Computed values

reaction Ni(acac)2* → Ni(acac)* + acac* on Ni/Si-terminated NiSi(111) precovered with 2.6 N(CH3)2 per nm², 1.54 nm² cell, acac: acetylacetonate by rev-vdW-DF2 (remark: the layer rearranges into a higher form than its reference, and a lower one may exist; a lower path may have been missed; DFT didn't follow the whole path) => r(Ni···O) of the scissile bond in the transition structure 2.19 Å, transition-state imaginary-mode wavenumber with immobile slab atoms, sign dropped 66 cm^-1, net QTAIM charge on the adsorbate in the transition state -1.95 e, ZPE correction to the forward barrier -0.03 eV
m-HfO2, Ta(Hf)-S(O) complex, charge -1, spin 1, on the O site with 3 Hf at a mean 2.08 Å, about C1 symmetry, nucleus: Hf with 6 O at 2.03 to 2.26 Å and 1 S at 2.53 Å, 3.49 Å from the atom with the most spin by HSE06 hybrid DFT (remark: hardly checked against measurements for such a metal; the isotropic part lacks core polarization) => isotropic hyperfine coupling constant of ¹⁷⁷Hf 16.6 MHz, dipolar ¹⁷⁷Hf hyperfine coupling constant T (A∥ = a_iso + 2T) 0.45 MHz
Hf silicate Hf-O scission by HF with H3O⁺ (aqueous, cluster model HfF3-OSi(OH)3), 3 further explicit waters, etchant at 1 mol/L, its parts already together, a path on which the metal first binds the new group by ωB97M-V/SMD//B3LYP-D4 (remark: this method missed its lab check; B3LYP-D4 and ωB97M-V disagree, so the saddle may be misplaced; the metal has fewer neighbors than in many solids, so may react far more easily than its film; the metal may hold too few waters; ωB97M-V's barriers on metals are below measured ones; forms with a further bridge, which can be much lower, were left out) => ΔG‡(25 °C, largest rise from reactants or any earlier minimum) 26.1 kJ mol⁻¹, log10 of the Eyring rate constant per bond (s⁻¹) at 25 °C and 1 M preassociated etchant 8.2
dissociation of adsorbed CH3CH2CH2CH2 into adsorbed CH3CH2CH2CH and H on the Co/Si-terminated CoSi2(110) surface by r²SCAN+rVV10//rev-vdW-DF2 (remark: the same calculation in rev-vdW-DF2 missed its lab check; the barrier may be too low, as DFT didn't follow the whole path) => activation barrier relative to the adsorbed reactant 0.55 eV
β-ZrF4 (-111) surface, ligand transfer F* + TiCl4 → Cl* + TiFCl3, which hands Cl to a top Zr atom (originally bonded to 6 F), 1.80 nm² cell by HSE06-D3(BJ)//r²SCAN+rVV10 (remark: not checked against measurements) => reactant adsorption energy before reaction (negative means binding) -0.61 eV, overall reaction energy, separated reactants to separated products 0.05 eV, energy change from the separated reactants to the products as adsorbed, desorption not included -0.64 eV, ΔE_des of the gaseous product 0.70 eV
amorphous Ta2O5 with 4.7 OH groups/nm², surface O atom (bonded to 2 Ta; 2.0 Å below the adsorbate-free surface's top heavy atom) beside the adsorbed product of the step O-Zr(C5H5)(NMe2)2* + H2O → O-Zr(C5H5)(NMe2)(OH)* + HNMe2 (earlier: ZrCp(NMe2)3 binds at O-H and loses NMe2 as HNMe2), coverage 0.79 per nm² by r²SCAN ΔSCF on r²SCAN+rVV10 geometries (remark: its lab check passed, but had no case like this; one small patch, and a learned potential made the glass; the surface is metastable, as it has a lower form; the product may have lower forms) => BE(O 1s) relative to E_vac of the surface prior to adsorption (single-line experimental calibration) 534.66 eV, O 1s chemical shift referenced to the substrate's own O 1s line -0.57 eV, initial-state part of BE(O 1s) − BE(substrate O 1s) -0.57 eV, O 1s final-state shift vs. the substrate line 0.00 eV
Ge_2O≡Ge dangling bond near the Ge(001)/Al2O3 interface, 0.3 Å into the Ge from interface 2, the lower (001) face of Ge against Al2O3, total charge 0, reaction: Ge• + HF → Ge-F + H by HISS (remark: one path at one site in one model; not checked against measurements) => reaction energy at infinite separation of reactants and products 1.64 eV
amorphous ternary oxide containing indium and gallium in a mole ratio of 2 to 1, Ga atom (bonded to 6 O; 3.72 Å from the defect) at an O vacancy holding one H (charge +1; as H on metal; the missing O was bonded to 2 In and 2 Ga; nearest metals In at 1.9 Å, Ga at 2.0 Å, In at 2.1 Å, Ga at 2.9 Å and Ga at 3.6 Å) by HSE06 on r²SCAN geometries (remark: such values missed their lab check; a learned potential made the glass; includes a lasting rearrangement of the glass) => C_Q(⁷¹Ga) 24.3 MHz
gaseous S(O)H, name: hydridooxosulfur by binary-encounter-Bethe (BEB) theory on Hartree-Fock orbitals with an ωB97M-V threshold (remark: this method missed its lab check) => maximum total EI cross section 4.77 Å²
HCOOH on the 2×1 reconstructed Si(100) surface terminated by one F per dimer atom, coverage 0.85 per nm², reacted: 1 of its O on 1 Si, its C on 1 Si, inserted into a surface bond, and in the surface 1 Si-Si bond opened by HSE06-D3//r²SCAN+rVV10 (remark: not checked against measurements; other products may be lower) => energy change on reactive adsorption of the gas-phase molecule (negative if exothermic) -1.29 eV
ordered Hf0.5Zr0.5O2 (No. 7), W(Hf)-F(O) complex, polar orthorhombic phase, Hf and Zr in alternate (001) planes, charge -1, spin 1, on the O site with 2 Hf and 1 Zr at a mean 2.11 Å, about C1 symmetry, nucleus: Zr with 7 O at 2.07 to 2.34 Å and 1 W at 2.81 Å, 2.81 Å from the atom with the most spin by r²SCAN on HSE06 geometries (remark: not checked against measurements) => e²qQ/h (⁹¹Zr) 35.5 MHz
Al(CH3CH(CH2)CH3)2I on an Al-terminated D0₂₃-ZrAl3(110) slab by rev-vdW-DF2 (remark: this method missed its lab check; some starts fell apart, so it may be short-lived) => adsorption energy (negative values indicate binding) -1.64 eV, ΔE_form (ref. Al(s), CH4(g), HI(g), H2(g)) 2.46 eV
clean (100)-oriented TiN surface, N atom (in H3N2; bonded to 2 H and N, and to Ti of the surface) of the adsorbed product of the step N2H4 → NHNH2* + H* (N2H4 dissociates at a bond to H), coverage 0.86 per nm² by r²SCAN on r²SCAN+rVV10 geometries (remark: the program warned about the relaxation's electronic state; the product may have lower forms) => ground-state Bader charge of N -0.87 e, Bader charge on N in the core-hole state, including the charge of the hole -1.02 e, number of electrons gained by the adsorbate on core-hole formation from Bader analysis, which overestimates the charge transfer 0.55
otherwise clean InP(001)-2×4 with mixed dimers, reaction H2(g) + Cl* → H* + HCl(g) (exchange with a surface group; the molecule's H atom bonds to the surface group's Cl atom, and the rest of the molecule stays on the surface) at a surface In atom, a neighbouring P bears H, 2.77 nm² cell by rev-vdW-DF2//r²SCAN+rVV10 (remark: not checked against measurements) => reactant adsorption energy (negative if bound) -0.06 eV, reaction energy ΔE, separated reactants → separated products 1.19 eV, E_rxn with the gaseous product still adsorbed, relative to the separated reactants 0.97 eV, energy of desorption of the gaseous product 0.22 eV
cubic HfC (No. 225), F(i) defect, most stable site, F takes a site of C and pushes that atom out, F next to 6 Hf and 1 C, host C displaced off the lattice sites by r2SCAN meta-GGA => F Bader charge -0.87 e, V_Bader(F) 10.1 Å^3
amorphous In-Zn oxide (In:Zn = 1:5), H atom (neighbours Zn at 1.71 Å (which has 3 O), Zn at 1.74 Å (3 O), Zn at 1.75 Å (3 O); nearest O at 2.47 and 2.60 Å) at interstitial H (charge -1; as H on metal; nearest metals Zn at 1.7 Å, Zn at 1.7 Å, Zn at 1.7 Å, Zn at 3.3 Å and Zn at 3.4 Å) by r2SCAN meta-GGA (remark: such values missed their lab check, which had only other elements; a learned potential made the glass; usually not the lowest form at this charge) => ²H NMR quadrupolar coupling parameter C_Q -0.054 MHz, asymmetry parameter η of the electric field gradient tensor 0.82
GaMe3 adsorbed on bare Ag(111), coverage 0.87 per nm², intact by r²SCAN+rVV10 => net QTAIM charge of the adsorbate -0.13 e, work function shift upon adsorption -0.15 eV
unfunctionalized AlN(10-10), ordered monolayer of the carboxylic acid C12H22O2 (R-COOH → RCOO* + H*, R = undec-10-enyl, H* on a surface anion), 4.32 molecules per nm², 2 per cell by optB88-vdW on rev-vdW-DF2 geometries (remark: this kind of calculation missed its lab check; such changes were mostly too negative) => ΔWF upon coating (vacuum-level offset, band bending not included) -0.72 eV
reaction Ru(CH2CHCH2)2(cod)* → Ru(CH2CHCH2)(CH2CCH2)(cod)* + H* on Ru(0001) precovered with 10.1 H per nm², 1.59 nm² cell, cod: 1,5-cyclooctadiene by rev-vdW-DF2 (remark: the search may have missed a lower arrangement of the layer) => r(C···H) of the scissile bond in the transition structure 1.67 Å, transition-state imaginary-mode wavenumber with immobile slab atoms, sign dropped 872 cm^-1, net QTAIM charge on the adsorbate in the transition state -0.35 e, ZPE correction to the forward barrier -0.23 eV
Ga interstitial near the amorphous Al2O3/amorphous InGa3Zn2O8 interface, 5.2 Å into the amorphous Al2O3 from interface 2, bonded to 4 O at charge +3, bonded to 1 O at charge +1 by HSE06 hybrid DFT (remark: one site in one model) => total spin magnetization in charge state +1 0.00 μ_B, Ga–O bond length, the shortest bond of the Ga atom, in charge state +1 2.030 Å, IAO partial charge on Ga (charge state +1) 0.56 e
amorphous In-Ga-Zn oxide (In:Ga:Zn = 4:2:3), In atom (bonded to 5 O; 3.05 Å from the defect) at an O vacancy with one H 2.2 Å away (charge -1; as H on metal; the missing O was bonded to 1 In, 1 Ga and 2 Zn; the metals nearest to the vacant site are Zn at 1.4 Å, Ga at 1.5 Å, Zn at 2.0 Å, In at 2.4 Å and Zn at 3.4 Å) by HSE06 on r²SCAN geometries (remark: such values missed their lab check, which had only other elements; a learned potential made the glass; it may ionize in a larger cell; metals trap two of the electrons, and in HSE06 such forms are almost never as stable as charge +1) => quadrupole coupling constant C_Q of ¹¹⁵In -206 MHz
NH2 adsorbed on Rh(211) precovered with 1.7 (MeCp) per nm², 1.78 nm² cell by RPBE//rev-vdW-DF2 (remark: the same calculation in rev-vdW-DF2 missed its lab check on clean surfaces; the layer has a lower arrangement that the search missed; the clean surface's cell may differ in width) => ΔΔE_ads vs. clean surface (positive = weaker binding) 0.04 eV
interstitial H in amorphous In-Ga-Zn oxide (In:Ga:Zn = 10:1:1), 177-atom sample no. 2 by r²SCAN + transition-state theory (remark: a learned potential made the glass; not checked against measurements) => proton/deuteron diffusivity ratio (100 °C) 1.6, proton/deuteron diffusivity ratio (200 °C) 1.6, proton/deuteron diffusivity ratio (300 °C) 1.5, proton/deuteron diffusivity ratio (400 °C) 1.5
clean Al(111), C atom (in C6H5CoO; bonded to H, 2 C and Co; one of 5 alike) of the adsorbed product of the step CoCp(CO)2 → Co(C5H5)(CO)* + CO*, coverage 0.91 per nm² by r²SCAN on r²SCAN+rVV10 geometries (remark: the product may have lower forms; a charge-transfer final state, so the main line may lie higher) => Bader charge on C in the core-hole state, including the charge of the hole -1.24 e, number of electrons gained by the adsorbate on core-hole formation from Bader analysis, which overestimates the charge transfer 0.72
Y-doped Σ7 (321)[-111] symmetric tilt grain boundary in bcc Mo, one solute atom per 0.93 nm² by r2SCAN meta-GGA (remark: not checked against measurements) => ΔE_seg,FS from substitutional bulk Mo, minimum-energy site on either fracture surface, negative if bound -3.17 eV
clean Co(0001), ordered monolayer of the carboxylic acid C13H23F3O2 (R-COOH → RCOO* + ½ H2, R = 12,12,12-trifluorododecyl), 3.81 molecules per nm², 1 per cell by optB88-vdW on rev-vdW-DF2 geometries (remark: this kind of calculation missed its lab check; such changes were mostly too negative; noisy by about 0.05 eV) => overlayer-induced change in work function ΔW -0.51 eV
structurally distorted (100)-oriented cubic TaN with a bare surface, F atom (bonded to C; F-C 1.35 Å; one of 2 alike) of intact adsorbed hexafluorobutadiene, coverage 0.65 per nm² by r²SCAN ΔSCF on r²SCAN+rVV10 geometries (remark: not checked against measurements; the thin slab distorts; the surface is metastable, as it has a lower form; the slab is probably too thin, so it may be 0.4 eV off; at best metastable, as a reacted form is lower) => ΔEB(F 1s) + Φ(adsorbate-free surface), relative to gaseous C4F6 F bonded to C at 1.35 Å -3.14 eV, initial-state part of the F 1s shift (relative to F bonded to C in gaseous C4F6, F-C 1.35 Å, after adding the adsorbate-free surface's work function) -0.64 eV, final-state (screening) part of the F 1s shift (relative to F bonded to C in gaseous C4F6, F-C 1.35 Å, after adding the adsorbate-free surface's work function) -2.50 eV
amorphous GeS2, one CO2 molecule by rev-vdW-DF2 on r²SCAN+rVV10 geometries (remark: not checked against measurements; a learned potential made the glass; in some cells a structure isn't fully relaxed, or the barrier is only a lower bound for its path) => overall diffusion barrier along the optimal minimum-energy path (MEP) through the glass, referenced to the lowest-energy site (5-cell median) 0.74 eV
amorphous In-Ga-Zn oxide (In:Ga:Zn = 2:3:1), O atom (bonded to 2 Ga and 1 Zn; 3.80 Å from the defect) at an O vacancy (charge 0; the missing O was bonded to 2 Ga and 1 Zn; nearest metals Ga at 0.9 Å, Ga at 2.0 Å, Zn at 2.2 Å, Zn at 2.9 Å and Ga at 3.2 Å) by LAK on r²SCAN geometries (remark: such values missed their lab check; a learned potential made the glass; includes a lasting rearrangement of the glass) => C_Q (e²qQ/h) of ¹⁷O 4.02 MHz
RhSi (Pnma), Os migration by the vacancy mechanism, on Rh's site, paired with a vacancy of Rh, axes b < a < c, rich limits set by the pure elements or spontaneous vacancies, ignoring other compounds by optB86b-vdW on r²SCAN geometries (remark: the same calculation in r2SCAN missed its lab check; diffusion in real samples may be far faster) => activation energy of diffusion with equilibrium vacancies, Rh-rich 5.67 eV, activation energy of diffusion with equilibrium vacancies, Si-rich 4.10 eV
hydroxylated (0001) surface of α-Al2O3 with a bridging OH density of 15.3 nm⁻², Cl atom (in Cl2Ti; bonded to Ti; accepting an H bond from O; one of 2 alike) of the adsorbed product of the step O-H* + O-TiCl3* → (O)2TiCl2* + HCl (earlier: TiCl4 binds at O-H and loses Cl as HCl), coverage 0.73 per nm² by PBEsol ΔSCF on r²SCAN+rVV10 geometries (remark: not checked against measurements; the product may have lower forms) => ΔBE(Cl 2p3/2) vs. Cl bonded to Ti in TiCl4(g) -3.67 eV
HfSiO4 (I41/amd), vanadium (V, which isn't a vacancy) on Hf's site, charge 0, spin 1/2, about D2d symmetry, nucleus: O with 1 Si at 1.62 Å and 2 Hf at 2.12 to 2.26 Å, 4.04 Å from the atom with the most spin, mean of 8 alike by DD-PBE0 on HSE06 geometries => isotropic part of the ¹⁷O hyperfine tensor -0.23 MHz, A_dip(¹⁷O) (A∥ = A_iso + 2A_dip) -0.23 MHz, spin density integrated over the atom's Voronoi cell 0.001 electrons